compound  symmetry  theory  result
Co2Ir3Rh  R-3m, No. 166  DFT-r2SCAN  Co 3d electron count per atom (filled states) 7.6; occupied Co 3d band center relative to the Fermi level -2.97 eV; Rh 4d electron count per atom (filled states) 8.2; occupied Rh 4d band center relative to the Fermi level -3.37 eV; Ir 5d electron count per atom (filled states) 7.9; occupied Ir 5d band center relative to the Fermi level -3.77 eV
Ca2Cu2Ga3  C2/m  DFT-r2SCAN  formation energy from the elements -0.37 eV/atom
FrGa3I8  C2/m, No. 12  r²SCAN+rVV10  average Bader charge of Fr 0.86 e; average Bader charge of Ga 0.90 e; average Bader charge of I -0.45 e
Cs2OS2Si  P-1, No. 2  DFT-HSE06  calculated Eg (direct) 4.53 eV; calculated energy gap including spin-orbit interaction 4.47 eV
AuRuY2  P4/mmm, No. 123  DFT-r2SCAN  CIELAB lightness L* 78; a* coordinate in CIELAB color space -3; b* value 8; chroma C* 9
CrPd14Ti  P4/mmm, No. 123  DFT-r2SCAN  average volume per atom 14.8 A^3/atom
Ba4Np3S10  I4/mmm  r²SCAN+rVV10 shifted to the HSE06 gap  n⊥c (λ = 589 nm) 2.63; refractive index n in the crystallographic c direction at λ = 589 nm 2.65
Li10Mg4O9  P4_2/nmc, No. 137  DFT-r2SCAN  energy above the hull (EAH) 44 meV/atom; atomisation energy per atom 4.38 eV/atom; density 2.37 g/cm^3